Calculations on tetragonal SrSc₂PbO₆ (No. 123) (at 3 GPa) with GGA-PBE yield a density of states within about 0.2 eV of the Fermi energy of 0.978 states/eV per atom.
Calculations on rhombohedral AgCrSeTe (No. 160) ((0001)-plane biaxial strain: +3%, cell clamped out of plane) with GGA-PBEsol yield a density of states within about 0.2 eV of the Fermi energy of 0.476 states/eV per atom, a Fermi-surface average of vF of 3.371 10⁵ m/s, a spin polarization near the Fermi level of 99.21 %, a largest on-site spin moment of 2.951 Bohr magnetons, an E_strain of 16.86 meV atom⁻¹ and a mean in-plane stress σ∥ (positive = tensile) of 3.361 GPa.